Computed values

formula & space group & method & energy of formation [eV per atom] \\
\hline
Hg3Fe3MgO8 & No. 12 & PBE+U & -1.21 \\